Calculated properties

- a-In2O3, O atom (bonded to 4 In; 3.27 Å from the defect) at an O vacancy holding one H (charge +1; as H on metal; the missing O was bonded to 3 In; nearest metals In at 1.9 Å, In at 2.0 Å, In at 2.9 Å, In at 3.6 Å and In at 3.7 Å): LAK on r2SCAN geometries (remark: such values missed their lab check; a learned potential made the glass; the sign means little, as η is near 1) C_Q (e²qQ/h) of ¹⁷O -1.79 MHz
- O at the Σ3 STGB (boundary plane (111), tilt axis [1-10]) in bcc W, interstitial dopant, areal concentration 5.75×10¹⁸ m⁻²: PBEsol + SOC + Landauer transport (remark: the same calculation in r2SCAN missed its lab check on pure metals' clean boundaries; the functionals differ widely on the added resistance; may not be converged) solute contribution to the specific grain boundary resistance 0.14 fΩ m², ASR (area-specific resistance) 1.58 fΩ m², ⟨R⟩, average electron reflection probability 55.6 %, conductance per area from the Landauer formula 0.3516 ×10¹⁵ S/m²
- yttrium-doped wurtzite Ga0.75Sc0.25N (8.33% of cation sites), zero external stress, single Ga32Sc12Y4N48 SQS cell, concerted ferroelectric switching via layered hexagonal geometry: DFT (r2SCAN) (remark: the same calculation in r2SCAN+rVV10 missed its lab check; real films switch at far lower fields) Ec,int from the path's maximum slope, forward direction 22.1 MV/cm, homogeneous-switching coercive field from the path's steepest slope, backward 21.6 MV/cm
- the aqueous reaction HBr + GaCl2(SbH2)(H2O) → GaBrCl2(H2O) + SbH3, undissociated molecules at 1 mol/L in pure water, no explicit solvent: ωB97M-V/C-PCM//B3LYP-D4 (remark: checked against only a few measurements) free-energy change ΔG from reactants to products at 25 °C -52.0 kJ mol⁻¹
- gaseous Zr(NMe2)(OH), name: (dimethylamido)(hydroxo)zirconium: CCSD(T)//ωB97X-D3(BJ) (remark: not checked against measurements; a ground state's spin is unsure) vertical ionisation energy (VIE) 6.02 eV, IE_ad 5.69 eV, vertical electron affinity (VEA) 0.40 eV, adiabatic electron affinity (EA_a) 0.57 eV
- amorphous InGaZnO4, O atom (neighbours Ga at 1.87 Å (which has 4 O), Ga at 2.02 Å (5 O), In at 2.27 Å (6 O), In at 2.45 Å (6 O)), defect-free, quenched sample 4, 1 eV broadening, energy scale calibrated to ZnO's measured peak: LAK with a full core hole on r2SCAN geometries (remark: not checked against measurements; a learned potential made the glass) σ_peak (O K-edge absorption, 1st of 2 peaks) 1.23 Mb, oxygen K-edge photoabsorption cross section at peak 2 of 2 0.73 Mb
- SiH3Cl* → SiH2Cl* + H* on Cu(111): harmonic transition-state theory on RPBE//rev-vdW-DF2 (remark: the reactant is unbound in this method, so this means little) log10(kf/s⁻¹) at 200 °C 13.0, log10(kf/s⁻¹) at 300 °C 13.1, log10(kf/s⁻¹) at 400 °C 13.1
- Al substituting for Ru at the Σ9 (221)[1-10] symmetric tilt grain boundary in CsCl-type RuAl, 3.75 solute atoms per nm²: DFT (r2SCAN) nearest-neighbor Al-Ru distance (shortest) 2.46 Å, nearest-neighbor Al-Al distance (shortest) 2.56 Å, Al solute Bader net charge 1.40 e, increase in normal expansion over the pure, solute-free grain boundary 0.15 Å
- isolated neutral Cr–Os atom pair, lowest state found, E(AB) − E(A) − E(B): scalar-relativistic MP2 (remark: not checked against measurements; lacks spin-orbit coupling, which matters here; far from CCSD(T), as second order isn't enough) interaction energy ΔE_int at 1.2 Å 37.91 eV, interaction energy ΔE_int at 1.3 Å 18.32 eV
- aqueous equilibrium [CdCl3(H2O)3]⁻ ⇌ [CdCl3(OH)]²⁻ + 2 H2O + H⁺: LC-ωPBE-D3(BJ)/SMD//B3LYP-D4 with no outer waters and a literature proton hydration energy (remark: the same calculation in ωB97M-V/SMD missed its lab check; the method's mean absolute error on like measurements is 4.1 log units) negative base-10 logarithm of the acid dissociation constant at 25 °C 10.1
- dissociation of adsorbed H2 into 2 H adatoms on Rh(111) with PF3 preadsorbed at 3.0 nm⁻², in-plane cell area 1.01 nm²: r2SCAN+rVV10//rev-vdW-DF2 (remark: the same calculation in rev-vdW-DF2 missed its lab check on clean surfaces' barriers; the slab's lower magnetic state isn't used) reverse reaction barrier with respect to separately adsorbed products 0.62 eV, transition-state energy referenced to the vapour-phase reactant -0.64 eV, transition-state energy relative to that on the clean surface, both referenced to the gas phase 0.00 eV
- gas-phase reaction Ti(NMe2)3(NiPr2) → TiH(NMe2)3 + iPrN=CMe2: transition-state theory on PBE0-D3(BJ) (remark: not checked against measurements) log10 of the HPL rate constant k∞ in s⁻¹ at 200 °C -7.2, log10 of the HPL rate constant k∞ in s⁻¹ at 300 °C -3.7, log10 of the HPL rate constant k∞ in s⁻¹ at 400 °C -1.2
- amorphous In-Ga-Zn-O (In:Ga:Zn = 2:3:1), O atom (bonded to 1 In, 1 Ga and 1 Zn; 2.74 Å from the defect) at an O vacancy (charge +2; the missing O was bonded to 1 In, 2 Ga and 1 Zn; nearest metals Ga at 1.9 Å, Ga at 2.2 Å, Zn at 2.3 Å, In at 2.7 Å and Ga at 3.0 Å): DFT (r2SCAN) (remark: not checked against measurements; a learned potential made the glass; without the cell's charged background, about 0.2 eV higher per unit of positive charge; with the core hole its sign may differ) initial-state O 1s core-level shift (CLS) from the mean O binding energy in the defect-free film 0.03 eV, initial-state oxygen 1s core-electron binding energy minus that of the same atom without the defect 0.35 eV
- amorphous In-Ga-Zn oxide (In:Ga:Zn = 2:1:2), O atom (bonded to 2 In and 1 Ga; 3.12 Å from the defect) at an O vacancy (charge 0; the missing O was bonded to 3 In and 1 Ga; nearest metals Ga at 1.6 Å, In at 1.9 Å, In at 2.4 Å, In at 2.4 Å and Ga at 3.5 Å): LAK on r2SCAN geometries (remark: such values missed their lab check; a learned potential made the glass) C_Q (e²qQ/h) of ¹⁷O 5.46 MHz
- HfBr4 adsorbed on amorphous SiO2 with 4.1 Si-CH3 per nm², coverage 0.69 per nm², intact: RPBE-D3//r2SCAN+rVV10 (remark: not checked against measurements; one small patch, and a learned potential made the glass) adsorbate binding energy Eb (more negative = stronger binding) -0.65 eV
- gaseous MoSF2, name: difluorosulfidomolybdenum: r2SCAN-D4//ωB97X-D3(BJ) (remark: the singlet is spin-contaminated, so the true gap may differ much) singlet–triplet splitting ΔEST (singlet minus triplet, no ZPE) 0.18 eV
- rutile titanium dioxide in P42/mnm, vanadium dopant on a titanium site: DD-RSH-CAM V–O nearest-neighbour bond length for charge +1 1.70 Å, displacement of V from the lattice site in charge state +1 0.27 Å, V–O nearest-neighbour bond length for charge 0 1.76 Å, displacement of V from the lattice site in charge state 0 0.14 Å, V–O nearest-neighbour bond length for charge -1 2.01 Å, displacement of V from the lattice site in charge state -1 0.00 Å
- reaction TiCpCl3* → Ti(cyclo[CCHCHCHCH])Cl3* + H* on Si-terminated C54-TiSi2(111): harmonic transition-state theory on rev-vdW-DF2 (remark: this method missed its lab check on barriers) log10(kf/s⁻¹) at 200 °C 4.1, log10(kf/s⁻¹) at 300 °C 5.6, log10(kf/s⁻¹) at 400 °C 6.6, log10 of the reverse rate constant in s⁻¹ at 300 °C, per site at unit coverages 4.2, log10 γ at 300 °C, γ = reaction probability per gas-surface collision -6.7
- indium phosphide, point defect Cu_In, net charge -2 e: hybrid DFT (HSE06) radial distance R of the 4 nearest P atoms from Cu 2.35 Å, Cu–P bond-stretching stiffness for each of the 4 P atoms closest to Cu 2.7 eV/Å²
- a shorted capacitor of polar (Pca21) Hf0.5Zr0.5O2 (001) between RhAl(110) electrodes, 8 cation planes thick, ordered alloy, CsCl-type RhAl strained to fit the film, abrupt single-domain model, polarization counted from cubic fluorite, polarized from bottom to top, with one O vacancy in the outermost layer at the top interface, one per 79 Å², neutral cell, planes counted from the interface that the polarization points away from: r2SCAN+rVV10 (remark: not checked against measurements) Fermi-level density of states of cation layer 7 0.0042 per eV per cation, Fermi-level density of states of cation layer 8 0.072 per eV per cation
- gas-phase dissociative electron attachment e⁻ + HfCl4(PMe3) → HfCl4⁻ + PMe3: PBE0-D3(BJ)//ωB97X-D3(BJ) (remark: not checked against measurements) thermochemical threshold Eth(0 K) 0.01 eV
- BPSG with an atomic ratio B:P:Si = 3:2:14 (modeled as Si28B6P4O75), reaction Si-O + H2 → Si-H + H-O of one molecule with one Si-O bond, at the saddle point, for one site chosen for a low-lying TS (bond length 1.61 Å, attacked Si neighbors: 4 O, leaving O neighbors: 2 Si, Si–O–Si angle: 149°): r2SCAN+rVV10 (remark: the glass is a bond-switching model; other bonds change too) magnitude of the imaginary frequency with all other glass atoms fixed 410 cm⁻¹, d(Si–O) between the attacked and leaving atoms 1.71 Å, distance between the attacked Si and the attacking H of the molecule 1.55 Å, d(H_attacking–H_transferred) 1.58 Å, distance d(O–H) between the leaving and transferred atoms 1.93 Å
- gallium-doped wurtzite Al0.67Sc0.33N (8.33% of cation sites), (0001) thin film under -3% biaxial strain, one quasirandom Al28Sc16Ga4N48 supercell: DFT (PBEsol) (remark: the same calculation in r2SCAN+rVV10 missed its lab check) ε∞,⊥ 5.48, high-frequency dielectric constant parallel to the c axis 5.72
- gaseous CH2BrI, name: bromoiodomethane: ωB97M-V//ωB97X-D3(BJ) (remark: not checked against measurements) adiabatic ionization energy (rearranged cation) 9.47 eV, adiabatic electron affinity (anion is a weakly bound complex of fragments) 1.13 eV
- Hf substitutional at the S site of freestanding single-layer 1T-HfS2: rev-vdW-DF2 (remark: not checked against measurements) formation energy when neutral (from hcp Hf and α-S) 4.86 eV, ΔEf, neutral charge state, Hf-rich conditions 2.51 eV, ΔEf, neutral charge state, S-rich conditions 9.58 eV
- Ti segregated to the coincidence interface between Cu(001) and TiN(001), interfacial solute density of one atom per 0.83 nm², 13:9 surface cells in coincidence at 33.7°, TiN side strained by 1.5% and 1.5%: DFT (r2SCAN) (remark: this method missed its lab check; an idealized interface, with no sites tried inside the TiN) Rice-Wang embrittlement energy per solute atom, signed negative for embrittlers and positive for cohesion enhancers, solute ending up on the Cu fracture surface 1.29 eV, Δ(2γ_int), solute on the Cu fracture surface 0.25 J/m^2
- MoSi2 in I4/mmm, free-standing 0.68 nm thick (110) film, 3 atomic layers, with 5.6 Cl atoms/nm² adsorbed in an ordered layer on the top face: DFT (r2SCAN) adsorption height of Cl relative to the highest film atom 2.37 Å, shortest Cl(ads)–Mo interatomic distance 2.37 Å
- CaLi2 in Fd-3m, at the r2SCAN equilibrium geometry: r2SCAN + Boltzmann transport with a constant relaxation time (remark: this method missed its lab check on Hall coefficients for a constant mean free path) low-field ordinary Hall constant at 295 K (positive if hole-like) -1.90 ×10⁻¹⁰ m³/C
- Ge(100)-(2×1), with one H on each dimer atom, etch step (*Ge)2(*GeH)GeH + H2O(g) → (*Ge)2(*GeH)Ge(OH) + H2(g) (H2O replacing H), 1.28 nm² cell: rev-vdW-DF2//r2SCAN+rVV10 (remark: not checked against measurements) pre-reaction adsorption energy (negative = favorable) -0.24 eV, ΔE_rxn with reactants and products at infinite separation -0.04 eV, energy of reaction from infinitely separated reactants to surface-bound products prior to desorption -0.11 eV, desorption energy E_des of the volatile product 0.07 eV
- clean (0001) surface of β-Si3N4, O atom (in OH; bonded to H, and to Si of the surface; donating an H bond to N) of reacted acetic acid (split into C2H3O (on N and Si) and OH (on Si)), surface coverage 0.67 nm⁻²: r2SCAN ΔSCF on r2SCAN+rVV10 geometries (remark: not checked against measurements; the surface is metastable, as it has a lower form; other products may be lower) O 1s core-level shift with respect to the O atom bound to H and C in gaseous AcOH -2.78 eV, initial-state part of the O 1s shift (relative to O bonded to H and C in gaseous AcOH) -0.96 eV, final-state (screening) part of the O 1s shift (relative to O bonded to H and C in gaseous AcOH) -1.82 eV
- amorphous In-Ga mixed oxide with a molar In-to-Ga ratio of 1:1, In atom (bonded to 5 O; 2.86 Å from the defect) at interstitial H (charge +1; as a hydroxyl; nearest metals Ga at 2.4 Å, In at 2.7 Å, Ga at 2.8 Å, In at 2.9 Å and In at 3.1 Å): DFT (r2SCAN) (remark: such values missed their lab check, which had only other elements; a learned potential made the glass; includes a lasting rearrangement of the glass) ¹¹⁵In NMR quadrupolar coupling parameter C_Q 310 MHz, EFG asymmetry parameter η 0.51
- perovskite SrTiO3 with 1 Sr replaced by Mg in a supercell of 8 formula units, stress-free, space group Amm2: r2SCAN+rVV10 (remark: not checked against measurements) oxygen character of the valence-band-edge states 0.98, Ti contribution to the conduction band minimum 0.92, O contribution to the conduction band minimum 0.06